| formula | system | theory | remark | shortest bond from adsorbate F to surface Rh [Å] | F-H bond length within the adsorbate [Å] |
|---|---|---|---|---|---|
| HF adsorbed on Rh(111) already carrying 11.9 F adatoms per square nanometre | supercell area of 1.01 nm² | rev-vdW-DF2 | an adsorbed state may be short-lived | 2.11 | 1.05 |